Q: What does DFT-HSE06 give for CsSc(CO3)2 in R-3m?
A: The heat of formation is -2.20 eV atom⁻¹.

Task: estimate the DD-r2SCANH with spin-orbit coupling result for rhombohedral Li7BiO6 in R3, no. 146.
Answer: calculated band gap E_g 5.24 eV

Task: estimate the DFT-r2SCAN result for orthorhombic YMgSn in Pnma, no. 62.
Answer: spin polarization of the current (negative for minority spin) 16 %, smallest principal plasma frequency 2.16 eV, intraband plasma frequency maximised over crystal directions 3.06 eV, resistivity scaling figure of merit ρ_0 × λ 28.2 10⁻¹⁶ Ω m², product of bulk resistivity and mean free path along the most favourable axis 23.8 10⁻¹⁶ Ω m² and resistivity × electron MFP, worst axis 38.6 10⁻¹⁶ Ω m²

Task: estimate the r2SCAN+rVV10 result for orthorhombic RaBiO2Br in Cmcm, no. 63.
Answer: calculated band gap volume deformation potential -1.51 eV, hydrostatic pressure coefficient of E_g 41.4 meV per GPa and calculated direct-gap volume deformation potential a_V -1.68 eV

Task: estimate the the Wannier-Mott model (on r2SCAN's masses and permittivity) result for orthorhombic ZnGeN2 (zinc germanium nitride) in C222, no. 21.
Answer: a_exc (Wannier-Mott) 22.8 Å and Wannier-Mott exciton binding energy 0.056 eV

Task: estimate the r2SCAN+D4 result for rhombohedral Sb4TeSe2 in R3m, no. 160.
Answer: heat of formation -0.15 eV atom⁻¹

Task: estimate the DFT-r2SCAN result for tetragonal K5PdSbH2 in P4/mmm, no. 123.
Answer: theoretical density 2.57 g cm⁻³, E_hull (compound itself excluded from the hull) 0 meV/atom and E_coh per atom 2.15 eV atom⁻¹

Task: estimate the DFT-r2SCAN result for AgScMo2O8 in P-3m1.
Answer: high-frequency dielectric constant ε_∞ (r2SCAN) 3.72